DFT results

r2SCAN ΔSCF on r2SCAN+rVV10 geometries gives a C atom (bonded to 2 H, C and S) of intact adsorbed EtSH on hydroxylated α-Al2O3(1-102), with 4.1 terminal OH and 4.1 bridging OH per nm² (coverage 0.82 per nm²) (remark: not checked against measurements; at best metastable, as a reacted form is lower) a core-level C 1s binding-energy shift (relative to C bonded to 2 H, C and S in gaseous EtSH) of -1.13 eV, an initial-state part of the C 1s shift (relative to C bonded to 2 H, C and S in gaseous EtSH) of 0.03 eV and a final-state (screening) part of the C 1s shift (relative to C bonded to 2 H, C and S in gaseous EtSH) of -1.16 eV.

PBEsol ΔSCF on r2SCAN+rVV10 geometries predicts that a C atom (in C12H9Co2O6; bonded to O and Co; C-O 1.14 Å, C-Co 1.77 Å; one of 3 alike) of reacted dicobalt hexacarbonyl tert-butylacetylene (split into C12H9Co2O6 (on N and Si) and H (on N)) on clean β-Si3N4(0001) slab (coverage 0.67 × 10¹⁴ cm⁻²) (remark: not checked against measurements; the surface is metastable, as it has a lower form; other products may be lower; less sure, as electrons probably drifted into a level that the hole pulls down) has a core-level C 1s binding-energy shift (relative to C bonded to O and Co in gaseous CCTBA, a mean over 6 such atoms) of -1.16 eV.

r2SCAN ΔSCF on r2SCAN+rVV10 geometries gives a C atom (in C6H8Ir; bonded to 2 H and 2 C; one of 2 alike) of the adsorbed product of the step O-H* + Ir(MeCp)(chd) → O-Ir(chd)* + MeCpH (chd = 1,3-cyclohexadiene) on (101) face of alpha-cristobalite SiO2 carrying 4.9 hydroxyls per square nanometre as single silanols (coverage 0.61 × 10¹⁴ cm⁻²) (remark: not checked against measurements; the product may have lower forms) a core-level C 1s binding-energy shift (relative to C bonded to 2 H and 2 C in gaseous Ir(MeCp)(chd)) of 0.51 eV, an initial-state part of the C 1s shift (relative to C bonded to 2 H and 2 C in gaseous Ir(MeCp)(chd)) of 0.99 eV and a final-state (screening) part of the C 1s shift (relative to C bonded to 2 H and 2 C in gaseous Ir(MeCp)(chd)) of -0.48 eV.

HSE06 ΔSCF on r2SCAN+rVV10 geometries gives a C atom (in C3H9Si; bonded to 3 H and Si; one of 3 alike) of reacted SiMe3Cl (split into C3H9Si (on O) and Cl (on Zr)) on OH-terminated m-ZrO2(001) (7.5 bridging OH nm⁻²) (coverage 0.93 × 10¹⁴ cm⁻²) (remark: not checked against measurements; other products may be lower) a core-level C 1s binding-energy shift (relative to C bonded to 3 H and Si in gaseous SiMe3Cl) of -1.34 eV.

r2SCAN ΔSCF on r2SCAN+rVV10 geometries gives a C atom (in C7H5CoO2; bonded to H, 2 C and Co; one of 5 alike) of reacted CoCp(CO)2 (inserted into a surface Si-Si bond) on Si(100)-(2×1), with one F on each dimer atom (coverage 0.85 per nm²) (remark: not checked against measurements; other products may be lower) a core-level C 1s binding-energy shift (relative to C bonded to H, 2 C and Co in gaseous CoCp(CO)2) of -0.41 eV.

PBEsol ΔSCF on r2SCAN+rVV10 geometries gives a C atom (in C5H7CuO2; bonded to O and 2 C, and to W of the surface) of the adsorbed product of the step Cu(acac)2 → Cu(acac)* + acac* on clean W(110) surface (coverage 0.88 × 10¹⁴ cm⁻²) (remark: not checked against measurements; the product may have lower forms) a core-level C 1s binding-energy shift (relative to C bonded to 4 H in gaseous CH4, after adding the adsorbate-free surface's work function) of -0.82 eV.

PBEsol ΔSCF on HSE06 geometries gives a C atom (bonded to 1 C at 1.64 Å and 3 Si at 1.91 to 1.94 Å; 1.5 Å from the defect's centre; 1.3 Å into the 4H-SiC from the interface at the Si face (0001) of 4H-SiC) at a regular C-C bond with added NH (charge 0; 0.1 Å into the 4H-SiC from the interface at the Si face (0001) of 4H-SiC) in a stack of SiO2/4H-SiC (polar faces, model 4) (remark: atoms' shifts narrowly missed their lab check; one small model of the interface; a bond of the stack has broken; the named bond stays whole, and another breaks) a core-level C 1s binding-energy shift (relative to the same atom without the defect) of -0.09 eV, an initial-state part of the C 1s shift (relative to the same atom without the defect) of -0.09 eV and a final-state (screening) part of the C 1s shift (relative to the same atom without the defect) of 0.00 eV.

RPBE ΔSCF on r2SCAN+rVV10 geometries gives a C atom (bonded to 3 H and N; one of 8 alike) of intact adsorbed Ti(NMe2)4 on p(2×1)-O/Mo(110) (0.5 ML, threefold hollow) (coverage 0.89 × 10¹⁴ cm⁻²) (remark: not checked against measurements; at best metastable, as a reacted form is lower) a core-level C 1s binding-energy shift (relative to C bonded to 3 H and N in gaseous Ti(NMe2)4, a mean over 8 such atoms, after adding the adsorbate-free surface's work function) of -0.77 eV.

PBEsol ΔSCF on r2SCAN+rVV10 geometries gives a C atom (in C8H25HfN4; bonded to 3 H and N; one of 8 alike) of reacted Hf(NMe2)4 (turned into C8H25HfN4 (with H from the slab, on O)) on wurtzite ZnO(10-10) hydroxylated to 3.0 terminal and 3.0 bridging OH plus 3.0 adsorbed H2O per nm² (coverage 0.75 × 10¹⁴ cm⁻²) (remark: not checked against measurements; other products may be lower) a core-level C 1s binding-energy shift (relative to C bonded to 3 H and N in gaseous Hf(NMe2)4, a mean over 8 such atoms) of -0.66 eV.

HSE06 ΔSCF on r2SCAN+rVV10 geometries gives a C atom (bonded to H, O and 2 C) of intact adsorbed AlMe2(OiPr) on bare monoclinic HfO2(001) (coverage 0.95 per nm²) (remark: not checked against measurements; the surface is metastable, as it has a lower form; at best metastable, as a reacted form is lower; a bond of the surface opens) a core-level C 1s binding-energy shift (relative to C bonded to H, O and 2 C in gaseous AlMe2(OiPr)) of 0.25 eV.

HSE06 ΔSCF on r2SCAN geometries gives a substitutional Co atom in carbon in Fd-3m (charge +1, atom: C with 4 C at 1.51 to 1.55 Å, 2.6 Å from the defect) (remark: such values missed their lab check; one k-point can split like atoms by about 0.3 eV) a core-level C 1s binding-energy shift (relative to the perfect crystal) of 0.85 eV.